Computed values

ωB97M-V/SMD//B3LYP-D4 gives Si–N bond rupture upon HF attack on the silicon nitride model compound SiF3-NHSiH3 in aqueous media (3 additional explicit water molecules, 1 M etchant, associative mechanism) (remark: this method missed its lab check; the change with temperature is unreliable; ωB97M-V's Si-N barriers are far below those from measured etch rates) a Gibbs energy barrier at 80 °C (largest rise from the reactants or any minimum reached first) of 45.2 kJ/mol and a log10 of the Eyring rate per bond in s⁻¹ (80 °C, 1 mol/L of etchant) of 6.2. HSE06 hybrid DFT gives B substituting for Ga in rhombohedral ZnInGaO4 (R3m) a lowest stable charge of 0.00 e. DD-PBE0 predicts that V_O in a-Ga2O3 (structure 7, 180 atoms per cell) (remark: a learned potential made the glass; not checked against measurements; corrected for the glass's own relaxation) has a transition level below conduction band (+2/0, between each charge's most stable site) of 0.73 eV. r2SCAN on r2SCAN+rVV10 geometries gives a surface O atom (bonded to H and Si, and to Hf of the adsorbate; donating an H bond to Cl; level with the adsorbate-free surface's top heavy atom; one of 2 alike) beside the adsorbed product of the step O-H* + HfCl4 → O-HfCl3* + HCl on α-quartz SiO2(10-10) with 7.6 vicinal silanols per nm² (0.76 nm⁻² coverage) (remark: the product may have lower forms) a Bader charge of O (ground state) of -1.48 e, a Bader charge of O (with the core hole, counting its charge) of -0.90 e and a range of the initial-state O 1s shifts over the like atoms (highest less lowest) of 0.07 eV. r2SCAN meta-GGA predicts that W at the coincidence-site-lattice interface Cu(111)/bcc Ta(110) (1 solute per 0.78 nm², 14:10 surface unit cell match, twist angle 10.2°, Ta strain 3.1% and -2.7%) (remark: this method missed its lab check; an idealized interface, with no sites tried inside the Ta; the conductor would break within itself first) has a Rice-Wang change in the work of separation per solute atom (negative if embrittling) (solute on the Cu fracture surface) of 1.08 eV and a change in the work of separation per area (solute on the Cu fracture surface) of 0.22 J/m². r2SCAN-D4//ωB97X-D3(BJ) predicts that the gas-phase ion-pair formation e⁻ + SnMeCl → SnCl⁺ + CH3⁻ + e⁻ (remark: not checked against measurements) has a thermochemical threshold energy at 0 K of 9.55 eV. r2SCAN+rVV10 predicts that monoclinic (P21/c) HfO2 with Er on 6.25% of the cation sites and compensating vacancies on 1.56% of the O sites (stress-free, one quasi-random Hf30Er2O63 cell) has an effective coordination number of Er of 6.8, a mean bond length of Er of 2.256 Å, an effective coordination number of Hf of 6.6, a mean bond length of Hf of 2.123 Å, an effective coordination number of O of 3.4 and a mean bond length of O of 2.129 Å. transition-state theory on optB88-vdW//r2SCAN+rVV10 gives the reaction Hf(NEtMe)4 → Hf(NEtMe)3* + NEtMe* (Hf(NEtMe)4 = tetrakis(ethylmethylamido)hafnium) at a full inhibitor layer of acetic acid (bound by AcOH → C2H3O2* + ½ H2; 7.6 per nm²), less one molecule per cell, on bare Ru(0001) (1.57 nm² cell, gas at 10 Pa) (remark: not checked against measurements; from a constrained structure, not a true saddle; the final products' energy is unknown; with estimated vibrations) a log10 of the net rate per site in s⁻¹, ignoring competing reactions (150 °C) of -41.0, a log10 of the net rate per site in s⁻¹, ignoring competing reactions (250 °C) of -34.5 and a log10 of the net rate per site in s⁻¹, ignoring competing reactions (350 °C) of -30.0. r2SCAN+rVV10 gives an isolated Si adatom on clean β-Si3N4(0001) (remark: this method missed its lab check on barriers; the adatom is metastable, as it's lower once it enters or rearranges the surface; it may sink or react before it hops; the program warned about an electronic state; the surface is metastable, as it has a lower form) a hopping diffusion barrier in the easiest direction of 1.225 eV. ωB97X-D3(BJ) gives gaseous ZrF(OH)3⁺ (doublet, cation of: fluorotrihydroxozirconium) a Zr-F distance of 1.873 Å, a shortest Zr-O distance (center to ligand) of 1.868 Å, a longest Zr-O distance (center to ligand) of 2.034 Å, a smallest F-Zr-O angle of 114 degrees, a largest F-Zr-O angle of 119 degrees and a smallest O-Zr-O angle of 68 degrees. transition-state theory on PBEsol with r2SCAN+rVV10's prefactor predicts that a single W atom adsorbed on Mo(110) (remark: the same calculation in r2SCAN+rVV10 missed its lab check on barriers) has a rate per path of hopping in the easiest direction (25 °C) of 1.4 s⁻¹, a rate per path of hopping in the easiest direction (100 °C) of 370 s⁻¹, a rate per path of hopping in the easiest direction (250 °C) of 210000 s⁻¹ and a rate per path of hopping in the easiest direction (400 °C) of 7.1e+06 s⁻¹. PBE0-D3(BJ)/SMD//B3LYP-D4 gives the aqueous cleavage of the Ge-Si bond of GeH2-Si on an edge of a ten-atom cage cut from silicon and capped with H, as on a (100) face, with Si elsewhere (a cluster model of SiGe) by HF (adduct-free direct pathway, 1 M etchant, 3 added explicit waters) (remark: this method missed its lab check; the change with temperature is unreliable; ωB97M-V's barriers for Ge and SiGe are far above those from measured etch rates) a log10 of the Eyring rate per bond in s⁻¹ (80 °C, 1 mol/L of etchant) of -14.7. transition-state theory on optB88-vdW//r2SCAN+rVV10 gives the reaction HfCp(NMe2)3 → Hf(C5H5)(NMe2)2* + NMe2* (HfCp(NMe2)3 = (cyclopentadienyl)tris(dimethylamido)hafnium) on clean (100) surface of TiN (at a gas pressure of 10 Pa, in a 1.16 nm² simulation cell) (remark: r2SCAN+rVV10 missed its lab check on sticking probabilities; a higher saddle may lie on the way; crowded by its periodic images; the product can fall back, so it assumes a further step that takes 1 s) a log10 of the net rate per site in s⁻¹, ignoring competing reactions (150 °C) of 1.7, a log10 of the net rate per site in s⁻¹, ignoring competing reactions (250 °C) of -0.1, a log10 of the net rate per site in s⁻¹, ignoring competing reactions (350 °C) of -3.2 and a log10 of the net rate per site in s⁻¹, ignoring competing reactions (450 °C) of -5.5. HSE06 on r2SCAN geometries predicts that an O atom (bonded to 1 Ga and 2 Zn; 2.73 Å from the defect) at interstitial H (charge -1; as a hydroxyl; nearest metals Zn at 2.3 Å, Ga at 2.4 Å, Ga at 2.4 Å, In at 2.8 Å and In at 3.2 Å) in amorphous In-Ga-Zn oxide (In:Ga:Zn = 1:3:2) (remark: such values missed their lab check; a learned potential made the glass; metals trap two of the electrons, and in HSE06 such forms are almost never as stable as charge +1; includes a lasting rearrangement of the glass) has a quadrupole coupling C_Q of ¹⁷O of 4.62 MHz. a collision-limit estimate on ωB97M(2)//PBE0-D3(BJ) predicts that the gas-phase reaction ReMe(CO)5 → ReMe(CO)4 + CO (remark: not checked against measurements) has a log10 of an upper bound on the high-pressure rate constant in s⁻¹ (200 °C) of 0.7, a log10 of an upper bound on the high-pressure rate constant in s⁻¹ (300 °C) of 3.9 and a log10 of an upper bound on the high-pressure rate constant in s⁻¹ (400 °C) of 6.1. rev-vdW-DF2//r2SCAN+rVV10 gives the etch step *NiCl + *Cl → NiCl2(g) (the Ni is an adatom, and takes Cl from the terrace) on NiAl(110) with a terrace Cl coverage of 4.3 nm⁻² (simulation cell with a 0.92 nm² cross-section parallel to the surface) (remark: not checked against measurements; the product is barely a minimum) a reverse barrier (from the adsorbed products) of -0.03 eV. harmonic transition-state theory on r2SCAN+rVV10//rev-vdW-DF2 predicts that the surface reaction AlH2Cl_ads → AlHCl_ads + H_ads on single-crystal Cu(111) (remark: the same calculation in rev-vdW-DF2 missed its lab check on barriers) has a log10 of the forward rate constant in s⁻¹ (200 °C) of 12.8, a log10 of the forward rate constant in s⁻¹ (300 °C) of 12.9, a log10 of the forward rate constant in s⁻¹ (400 °C) of 12.9, a log10 of the backward rate constant in s⁻¹ (300 °C, per site at unit coverages) of 11.5 and a log10 of the reaction probability per collision from the gas (300 °C) of 0.0. r2SCAN+rVV10 predicts that a vacuum-separated ZrO2 (101) slab containing 12 cation layers and constructed from the monoclinic structure (space group P21/c) (before adsorption) (remark: not checked against measurements) has a mean bond length in cation layer 1 (counted from the surface, mean of both faces) of 2.036 Å, a mean bond length in cation layer 2 (counted from the surface, mean of both faces) of 2.125 Å, a mean bond length in cation layer 3 (counted from the surface, mean of both faces) of 2.141 Å, a mean bond length in cation layer 4 (counted from the surface, mean of both faces) of 2.141 Å, a mean bond length in cation layer 5 (counted from the surface, mean of both faces) of 2.141 Å and a mean bond length in cation layer 6 (counted from the surface, mean of both faces) of 2.141 Å. harmonic transition-state theory on r2SCAN+rVV10//rev-vdW-DF2 predicts that the reaction Rh(C2H4)2(Cp)* → Rh(C2H4)(Cp)* + C2H4* on Rh(111) precovered with 5.1 H per nm² (1.57 nm² of surface per periodic cell) (remark: the same calculation in rev-vdW-DF2 missed its lab check on clean surfaces' barriers; a lower path, on which other bonds change too, may exist; any barrier to entering the layer is left out; only an estimate, as no saddle converged; the slab's lower magnetic state isn't used; may be too fast, as any rise to the separated fragments isn't counted) has a log10 of the reaction probability per collision from the gas (300 °C, if the layer doesn't block it) of 0.0. r2SCAN + spin-orbit coupling + Boltzmann transport with a constant mean free path predicts that antiperovskite Ni3CdN (r2SCAN-relaxed structure) (remark: the same calculation in r2SCAN missed its lab check; the mean Hall coefficient's sign depends on the scattering that is assumed) has an ordinary weak-field Hall coefficient at 295 K (negative if electron-like) of 0.702 ×10⁻¹⁰ m³/C. PBEsol ΔSCF on r2SCAN+rVV10 geometries gives a surface Al atom (bonded to 3 O and 2 F; 1.2 Å below the adsorbate-free surface's top heavy atom) beside reacted SiH2 (turned into FH2Si (with F from the slab, on Al)) on fluorinated α-Al2O3(0001), with 15.3 bridging F per nm² (coverage 0.73 per nm²) (remark: its lab check passed, but had no case like this; other products may be lower) a core-level Al 2p3/2 binding-energy shift (relative to the substrate's own line) of 0.30 eV. ωB97M-V/SMD//B3LYP-D4 predicts that the transition state in the aqueous cleavage of the Ge-S bond of GeH2(OH)-SGeH3 (a cluster model of GeS2) by acid hydrolysis with H3O⁺ (3 further explicit waters, etchant at 1 mol/L, direct path with no adduct; at this point: Ge-O forms, Ge-S breaks and 2 H transfers) has a Ge-S Wiberg bond order (bond to the leaving group) of 0.60, an intrinsic atomic orbital charge on the central Ge of 0.98 e, an intrinsic atomic orbital charge on the leaving S of -0.38 e and a Ge-O Wiberg bond order (forming bond) of 0.29. HSE06-D3(BJ)//r2SCAN+rVV10 with a CCSD(T) cluster correction gives the etch step (*Si)GeF3 + F(g) → *Si• + GeF4(g) (F• breaking the last Ge-Si back bond, from the Ge side; once the site has reacted with 2 F2; Ge in place of the reacting Si atom) on silicon (100)-(2×1) with a single fluorine on each dimer atom (simulation cell with a 1.18 nm² cross-section parallel to the surface) (remark: not checked against measurements) a reaction energy (from the separated reactants to the separated products) of -2.90 eV. RPBE//r2SCAN+rVV10 predicts that the reaction OH* + CF3COOH → O2CCF3* + H2O (surface group's replacement) on hydroxylated rutile SnO2(110), with 4.7 terminal OH and 4.7 bridging OH per nm² (1.29 nm² cell) (remark: not checked against measurements; sensitive to the slab's thickness) has an adsorption energy before reaction (negative if bound) of -0.13 eV, a reaction energy (from the separated reactants to the separated products) of 0.36 eV, a reaction energy (from the separated reactants to the separated products, at the best site found) of 0.10 eV, a reaction energy (from the separated reactants to the adsorbed products, before desorption) of 0.19 eV and a desorption energy of the gaseous product of 0.16 eV. HSE06 hybrid DFT gives a complex of B substituting for Al and an Al vacancy in w-AlN (lowest-energy structure taken separately for each charge) (remark: not checked against measurements) a transition level above the valence band top at a hydrostatic volume change of -1.5% (-1/-2) of 2.437 eV, a transition level above the valence band top at a hydrostatic volume change of +1.5% (-1/-2) of 2.368 eV, a transition level above the valence band top at -2% biaxial strain in the (001) plane (-1/-2) of 2.612 eV, a transition level above the valence band top at +2% biaxial strain in the (001) plane (-1/-2) of 2.141 eV, a transition level above the valence band top at -1% strain under uniaxial stress along [100] in the most favourable orientation (-1/-2) of 2.451 eV and a transition level above the valence band top at +1% strain under uniaxial stress along [100] in the most favourable orientation (-1/-2) of 2.354 eV. r2SCAN+rVV10 gives a free-standing HfO2 slab (parent phase: polar orthorhombic Pca21, orientation: (010), cation layers: 6) (polar c axis, 2 O adsorbed as peroxide per 26 Å² cell on each surface) (remark: the same calculation in HSE06 missed its lab check; the k-mesh can miss a band edge) an ionisation energy (from the bulk band edge, face with the higher vacuum level) of 9.55 eV and an ionisation energy (from the bulk band edge, face with the lower vacuum level) of 8.25 eV. DFT-LDA gives monoclinic (P21/c) ZrO2 with Ga on 12.5% of the cation sites and compensating vacancies on 3.12% of the O sites (stress-free, one quasi-random Zr28Ga4O62 cell) (remark: not checked against measurements) a theoretical band gap (counting any defect levels) of 3.57 eV. RPBE on rescaled rev-vdW-DF2 geometries predicts that penetration of atomic nitrogen into the silicon-terminated (10-12) surface of TaSi2 (1.0 N atoms per nm², from the lowest-energy adsorption site to the lowest-energy subsurface site at depth ≤ 2.15 Å) (remark: not checked against measurements) has an overall barrier (without zero-point energy) of 2.23 eV. LC-ωPBE-D3(BJ)/SMD//B3LYP-D4 gives the aqueous cleavage of the B-O bond of [B(OH)2F-OSiH3]⁻ (a cluster model of borosilicate glass) by OH⁻ (3 further explicit waters, etchant at 1 mol/L, dissociative path) (remark: this method missed its lab check; the change with temperature is unreliable; continuum solvation is poor at so high a charge) a log10 of the Eyring rate per bond in s⁻¹ (80 °C, 1 mol/L of etchant) of -2.3. PBEsol on r2SCAN+rVV10 geometries predicts that (Y_Hf, V_O) defect pair at the 180° domain wall parallel to (010) in the polar orthorhombic Pca2₁ phase of HfO2 (opposite sign of tetragonal distortion in the two domains, no polar-layer offset, local Pbca structure, defect of charge +1 at fractional coordinates (0, 0, 0) and (-0.25, -0.25, -0.25) of the paraelectric parent, 3-coordinated oxygen site, wall area 53 Å² per defect, oxygen crosses the cation plane as the wall moves) (remark: not checked against measurements; a well on the path isn't counted; uncorrected for its images' field, which can attract the wall) has a highest overall climb for the wall to pass the defect (easier direction) of 0.895 eV and a highest overall climb for the wall to pass the defect (harder direction) of 1.473 eV. r2SCAN+rVV10 predicts that a single Ru adatom on W(110), with half a layer of O in threefold hollows (2×1) (remark: this method missed its lab check on barriers; the adatom is metastable, as it's lower once it enters or rearranges the surface) has a hopping diffusion barrier in the easiest direction of 1.088 eV. scalar-relativistic PBE0 predicts that an isolated pair of neutral Na and V atoms (lowest electronic state found, relative to the separate atoms) (remark: not checked against measurements) has an interaction energy (0.15 Å apart) of 8952.3 eV, an interaction energy (0.2 Å apart) of 5115.3 eV, an interaction energy (0.25 Å apart) of 3198.6 eV, an interaction energy (0.3 Å apart) of 2157.5 eV, an interaction energy (0.35 Å apart) of 1532.3 eV and an interaction energy (0.4 Å apart) of 1079.4 eV.